DFT results

RPBE + harmonic transition-state theory gives interstitial fluorine (Fᵢ) diffusion in Ni [Fm3̄m] (ferromagnetic) (remark: not checked against measurements; most of the impurity would be trapped at vacancies, so a measured diffusivity would be lower) a log10 diffusivity (m²/s, T = 100 °C) of -12.4, a log10 diffusivity (m²/s, T = 400 °C) of -9.7, a log10 diffusivity (m²/s, T = 800 °C) of -8.4, an apparent activation energy of the diffusion coefficient at 400 °C of 0.45 eV and a log₁₀[D₀/(m² s⁻¹)] at 400 °C of -6.3.

RPBE gives Vac_Ni-mediated Cr_Ni diffusion in B31 NiSi (path: the lowest for long-range travel along one line) (remark: not checked against measurements) a diffusion barrier of 2.09 eV.

RPBE//rev-vdW-DF2 gives the step with initial state cyclo[CCCH₂CHCCCH₂CH]* and final state CCH₂CHCCCH₂CHC* on Ir (111) a forward barrier Ea,fwd, referenced to the adsorbed reactant of 1.25 eV.

HSE06-D3(BJ)//r2SCAN+rVV10 gives the reaction Al* + HCOOH(g) → Al(HCOO)* + H* (on O) at a top Al atom (originally bonded to 3 O) on bare a-Al₂O₃ slab (1.11 nm² cell) (remark: not checked against measurements; one patch of a glass that a learned potential made) a ligand-uptake reaction energy of -2.74 eV.

HSE06 gives an O vacancy with added 2 F near the interface of orthorhombic Hf0.5Zr0.5O2(100) on amorphous SiO2 (0.3 Å into the orthorhombic Hf0.5Zr0.5O2 from interface 1) (remark: one site in one model; the defect moves or rebonds away from this site; not checked against measurements) an Eb relative to 2 free F atoms (positive if bound), at fixed charge q = +2 of 4.90 eV and a binding energy (positive if bound) relative to 2 free F atoms (Fermi level at the VBM of orthorhombic Hf0.5Zr0.5O2) of 4.90 eV.

a mean-field microkinetic model on r2SCAN+rVV10//rev-vdW-DF2 (worse than guessing on published processes) gives thermal atomic layer deposition of rhodium on Rh(111) from dicarbonyl(ethylcyclopentadienyl)rhodium with H₂O as the co-reactant (doses: 10 Pa for 2 s then 100 Pa for 10 s, with 5 s purges) (remark: this model missed its lab check; the model has no sink for the precursor's carbon, so any that stays limits growth; the slab's lower magnetic state isn't used; no growth of Rh, with solid C favoured; that may be false, as this functional puts deposition too far uphill; not yet steady) a net Rh GPC at 300 °C of 0.019 atoms/nm².

r2SCAN + T-matrix and Boltzmann transport predicts that interstitial Cu in zinc-blende AlAs [F-43m] (charge +1, no free-carrier scattering, 1e20 defects/cm³, 300 K, relaxation-time approximation) (remark: this method missed its lab check on dopants that give free carriers; the defect's scattering is probably a little low) has an upper cutoff frequency for 50% of the cumulative phonon thermal conductivity of 2.1 THz and a Λph at 50% cumulative κph of 160 nm.

PBE0-D3(BJ) on r2SCAN+rVV10 geometries gives the reaction Si-OH + H2O → Si-OH + H2O of one molecule with one Si-OH bond in amorphous SiO₂ containing one OH for every six silicon atoms (simulated as Si₃₆O₇₅H₆) (mean over 3 typical bonds) (remark: the same calculation in r2SCAN+rVV10 missed its lab check on reaction energies; the glass is a bond-switching model; an exchange, so it measures only a rearrangement of the glass) an energy of reaction (referenced to the free gas and pristine glass, with the byproduct desorbed to the gas phase, negative when favorable) of -0.01 eV.

LAK on r2SCAN geometries predicts that an O atom (bonded to 3 In and 1 Ga; 3.26 Å from the defect) at an O vacancy holding one H (charge +1; as H on metal; the missing O was bonded to 1 In, 2 Ga and 1 Zn; nearest metals Ga at 1.9 Å, Zn at 2.1 Å, In at 2.3 Å, Ga at 2.5 Å and Ga at 2.9 Å) in amorphous InGaZnO₄ (remark: such values missed their lab check; a learned potential made the glass) has a ¹⁷O quadrupolar coupling constant C_Q of 2.16 MHz.

HSE06 gives a regular C-C bond with added 2 F near the interface of SiO2 on the polar faces of 4H-SiC (model 4) (1.1 Å into the 4H-SiC from interface 1, the Si face, (0001), of 4H-SiC against SiO2) (remark: one site in one model; the defect moves or rebonds away from this site) a total spin magnetic moment (q = 0) of 0.00 μ_B.

r²SCAN gives TaLiO₃ [R3c] (LiNbO3-type structure, in tension along [0001], other stresses relaxed) a transverse strain ε_[21̄1̄0] under an applied tensile strain of 1% of -0.3 %, a transverse strain ε_[21̄1̄0] under an applied tensile strain of 2.5% of -0.7 %, a transverse strain ε_[21̄1̄0] under an applied tensile strain of 5% of -1.3 %, a transverse strain ε_[21̄1̄0] under an applied tensile strain of 7.5% of -1.8 %, a transverse strain ε_[21̄1̄0] under an applied tensile strain of 10% of -2.3 % and a transverse strain ε_[21̄1̄0] under an applied tensile strain of 12.5% of -2.7 %.

r²SCAN predicts that S at the Rh/TiN coincidence phase boundary with (111) planes facing each other and Ti-terminated TiN (most stable site, one solute atom per 1.00 nm², matched at 16:13 surface cells, rotated by 13.9°, TiN strained by -0.4% and -0.4%) (remark: an idealized interface, with no sites tried inside the TiN) has a solute-to-nearest-Rh distance for the S solute of 2.29 angstrom, a solute-to-nearest-Ti distance for the S solute of 2.41 angstrom, a net Bader charge of the S solute of -0.59 e, a Hirshfeld magnetic moment of the S solute of 0.00 μ_B and an atomic volume of the S solute (Voronoi) of 12.9 Å³.

rev-vdW-DF2 predicts that substitutional F at the Si site 0.4 Å below the Sc-terminated ScSi(010) surface (axes c < a < b, F relaxes off the site) (remark: this method missed its lab check on pure metals; run without spin, though it may be magnetic) has a F_Si defect formation energy with chemical potentials fixed by gas-phase HF minus ½ H₂ for F and the elemental solid for Si of -0.82 eV and an E_seg (vs. equivalent site 5.4 Å deep, negative when this site is preferred) of -1.14 eV.

rev-vdW-DF2//r2SCAN+rVV10 gives the reaction Hf* + 4 F* + SiI4(g) → Hf vacancy + HfF3I(g) + SiFI3(g) at a top Hf atom (originally bonded to already come out onto the surface, 6.3 Å from its site, and has 6 F) on fluorinated monoclinic HfO2(-111), with 18.3 F per nm² (in a rebuilt form of the surface, 1.31 nm² cell) (remark: r2SCAN+rVV10 missed its lab check on which materials etch; the surface has many rebuilt forms, and lower ones may exist; the surface is metastable, as it has a lower form) an overall ΔE per removed atom of 2.11 eV.

r2SCAN+rVV10//rev-vdW-DF2 gives the reaction SiH2Cl2* → SiHCl2* + H* on Si-terminated NiSi2(111) (remark: not checked against measurements) a ΔE_rxn (species adsorbed separately) of -0.96 eV.

r²SCAN gives an O atom (bonded to 2 In and 1 Ga; 3.82 Å from the defect) at interstitial H (charge +1; as a hydroxyl; nearest metals Ga at 2.5 Å, Zn at 2.6 Å, In at 2.7 Å, In at 2.9 Å and In at 3.1 Å) in amorphous oxide with a metal composition of In:Ga:Zn = 3:1:1 (remark: such values missed their lab check; a learned potential made the glass; the sign means little, as η is near 1) a ¹⁷O quadrupolar coupling constant C_Q of 3.55 MHz and a ηQ of 0.92.